Calculated properties

| Formula | Space group | Method | Modulus of elasticity in shear [GPa] | Young's modulus [GPa] |
|---|---|---|---|---|
| Sc4As3 | I-43d | r2SCAN | 48 | 123 |
| weberite-type U$_2$Ba$_2$O$_7$ | - | r2SCAN | 53 | 138 |
| ZnNiLa | P$\bar{6}$2m, no. 189 | r2SCAN | 24 | 65 |
| ZrCu$_4$Te$_4$ | P$\bar{4}$3m, no. 215 | r2SCAN+rVV10 | 27 | 70 |